Simulation summary

FeCo2Ga [Fm-3m], (110) surface, 4.0 Å film by HSE06 => density of states within about 0.2 eV of the Fermi level 0.321 states/eV per atom, spin polarisation near the Fermi level 5.68 %, largest spin moment on one atom 3.221 μB
BaInSnH [P3m1] by WC (remark: doubtful: it includes the strain energy of another functional's geometry) => formation energy -0.57 eV/atom
tetragonal intermetallic Hf$_{5}$Fe$_{4}$Zn [P4/mmm] by CHGNet 0.3.0 (machine-learned potential) => volume 16.0 Å³/atom
InSnSb [P3m1] by PBEsol => volume 28.5 Å³/atom
tetragonal CdZnS$_{2}$ (cadmium zinc sulfide) [I$\bar{4}$m2], In atom occupying a Zn lattice site, 1-in-8 replacement by PBEsol => calculated widest gap near the Fermi level 1.030 eV, calculated gap between filled and empty levels 0.000 eV
tetragonal intermetallic CrNi$_{4}$ [I4/m], (110)-oriented surface, 11.7 Å thin film by MEAM (force field) => surface energy 2.10 J/m2
tetragonal Hf$_{2}$ZrTiN$_{4}$ (hafnium zirconium titanium nitride) [P4/mmm], O atom occupying a N lattice site (next to 4 Hf and 2 Zr), 1-in-16 replacement by PBEsol => substitution energy -1.05 eV
La3Ta2N6 [I4/mmm] by PET-MAD-S 1.6 (machine-learned potential) => formation energy -1.67 eV/atom
TiCrN [P4/nmm] by PBEsol => density of states within about 0.2 eV of the Fermi level 0.605 states/eV per atom, shear modulus (Hill average) 167.2 GPa, Young's modulus (Hill average) 417.8 GPa, elastic constant C11 505.9 GPa, elastic constant C12 167.3 GPa, elastic constant C13 156.0 GPa
PdAuO2 [P63/mmc], Cu substituting for Au, 1 in 8 by PET-OMat-S (machine-learned potential) => substitution energy -0.52 eV
KScRu2O6 [Imm2], (100) surface, 8.4 Å film by HSEsol => net magnetic moment 0.40 μB/atom
monoclinic intermetallic FePd$_{4}$Pt$_{4}$ [C2/m] by HISS => density of states within about 0.4 eV of the Fermi level 0.493 states/eV per atom, spin polarisation near the Fermi level -57.31 %, largest spin moment on one atom 3.816 μB
hexagonal MgCuP (magnesium copper phosphide) [P6$_{3}$mc], (11$\bar{2}$0)-oriented surface, 7.9 Å thin film by PBEsol => surface energy 1.03 J/m2
BaCaRu3O10 [Cm] by GAM => net magnetic moment 0.12 μB/atom
monoclinic Ca$_{2}$LaNbO$_{6}$ (calcium lanthanum niobium oxide) [Pc], Se atom occupying an O lattice site (site 6 of 6), 1-in-24 replacement by r2SCAN+rVV10 => substitution energy 4.13 eV
In2Sb4Te9 [Cm], sheet, 2 layers by rev-vdW-DF2 => calculated band gap 0.24 eV
permingeatite (Cu$_{3}$SbSe$_{4}$), Ru atom occupying a Sb lattice site, 1-in-4 replacement by HSEsol => density of states within about 0.4 eV of the Fermi level 0.161 states/eV per atom
hexagonal As1 Hf1 P1 Ti1 [P6$_{3}$mc], neutral Ti vacancy defect, 32 atoms per supercell, pure elements as reference by r²SCAN => formation energy 3.24 eV
tetragonal intermetallic NiCu$_{6}$Zn [P4/mmm], neutral H in an interstitial position, supercell size: 32 atoms by HSE06 => density of states within about 0.4 eV of the Fermi level 0.244 states/eV per atom
monoclinic Ge2 Si7 Sn7 [P2], Ga atom occupying a Sn lattice site (site 4 of 5), 1-in-14 replacement by r²SCAN => density of states within about 0.4 eV of the Fermi level 0.150 states/eV per atom
MgCd4O5 [I-4], N substituting for O (next to 4 Cd), 1 in 20 by PBEsol => net spin moment of the cell 1.074 μB, largest spin moment on one atom 0.395 μB
cubic intermetallic NbMn$_{4}$In [F$\bar{4}$3m] by PBEsol+DMFT => largest lasting moment of a d shell in the paramagnet 0.947 μB, largest instantaneous moment of a d shell 2.215 μB
orthorhombic GdInO$_{3}$ (gadolinium indium oxide) [Pnma] by HSE06 => largest spin moment on one atom 6.926 μB
L12 FePd3 [Pm-3m], Sb substituting for Fe, 11.1% Sb by PBEsol => density of states within about 0.4 eV of the Fermi level 0.998 states/eV per atom, spin polarisation near the Fermi level -49.63 %, net spin moment of the cell 34.11 μB, largest spin moment on one atom 3.320 μB
trigonal intermetallic Ti$_{5}$Cu$_{3}$Al$_{2}$ [P3m1], neutral Ti vacancy defect (site 2 of 5), supercell size: 40 atoms by HSE12s => density of states within about 0.4 eV of the Fermi level 0.545 states/eV per atom
trigonal CdZn$_{5}$O$_{6}$ (cadmium zinc oxide) [P31m], neutral O vacancy defect (site 3 of 3), supercell size: 36 atoms by PBEsol => calculated widest gap near the Fermi level 1.280 eV, calculated gap between filled and empty levels 1.280 eV
triclinic As2 Cd1 Cu5 S6 Se2 [P1], short dopant–dopant distance by r²SCAN => density of states within about 0.4 eV of the Fermi level 0.297 states/eV per atom
tetragonal intermetallic AuAg$_{2}$ [I4/mmm], Cu atom occupying an Ag lattice site, 1-in-18 replacement by HSE06 => substitution energy 0.20 eV
cubic BaF$_{2}$ by HISS => calculated band gap 9.80 eV; vs experiment: band gap 10.59 eV
triclinic Co1 Ge6 Mg7 O21 [P1], far configuration by r2SCAN+rVV10 => net spin moment of the cell 10 μB, largest spin moment on one atom 3.224 μB
hexagonal intermetallic Zr$_{2}$PdAl$_{3}$ [P6$_{3}$/mmc] by r²SCAN => density of states within about 0.4 eV of the Fermi level 0.812 states/eV per atom
α-Ga$_{2}$O$_{3}$, Hf atom occupying a Ga lattice site, with 25% hafnium by vdW-DF-C09 (remark: doubtful) => net spin moment of the cell 0.316 μB, largest spin moment on one atom 0.133 μB